Simulation summary

At the HSE06 on r2SCAN+rVV10 geometries level, antipolar Pbca-Hf0.75Zr0.25O2 with 3.12% of the host cations replaced by strontium and 1.56% of the oxygen sites left vacant to compensate (no applied stress, one SQS realization with cell contents Hf23Zr8SrO63) (remark: not checked against measurements) shows a HOMO energy relative to the polar Pca2_1 phase, anion-aligned of -0.10 eV and a CBM position referenced to the CBM of the polar Pca21 phase, using anion alignment of 0.48 eV.
According to HSE06 on r2SCAN+rVV10 geometries, monoclinic Hf0.5Zr0.5O2, space group P21/c, with Al on 12.5% and Mo on 6.25% of cation sites (no applied stress, one SQS realization with cell contents Hf13Zr13Al4Mo2O64) (remark: not checked against measurements) has a HOMO energy relative to the polar Pca2_1 phase, anion-aligned of 0.05 eV and a CBM position referenced to the CBM of the polar Pca21 phase, using anion alignment of 0.17 eV.
At the HSE06 on r2SCAN+rVV10 geometries level, P21/c HfO2 with 18.8% of the cations replaced by Tb, charge-balanced by O vacancies at 4.69% site concentration (no applied stress, one SQS realization with cell contents Hf26Tb6O61) (remark: not checked against measurements; the polar phase is strongly distorted; 4f levels left out) shows a HOMO energy relative to the polar Pca2_1 phase, anion-aligned of -0.08 eV and a CBM position referenced to the CBM of the polar Pca21 phase, using anion alignment of -0.37 eV.
At the HSE06 on r2SCAN+rVV10 geometries level, lanthanum and vanadium co-doped tetragonal-phase ZrO2 (P42/nmc), at 3.12% and 3.12% of cation sites, respectively (no applied stress, one SQS realization with cell contents Zr30LaVO64) (remark: not checked against measurements) shows a HOMO energy relative to the polar Pca2_1 phase, anion-aligned of -0.19 eV and a CBM position referenced to the CBM of the polar Pca21 phase, using anion alignment of 0.71 eV.
At the HSE06 on r2SCAN+rVV10 geometries level, lanthanum- and chlorine-doped tetragonal ZrO2 (space group P42/nmc) with La on 6.25% of the cation sites and Cl on 3.12% of the anion sites (no applied stress, one SQS realization with cell contents Zr30La2O62Cl2) (remark: not checked against measurements; the tetragonal cell is distorted, and is tetragonal only on average) shows a HOMO energy relative to the polar Pca2_1 phase, anion-aligned of 0.12 eV and a CBM position referenced to the CBM of the polar Pca21 phase, using anion alignment of 0.05 eV.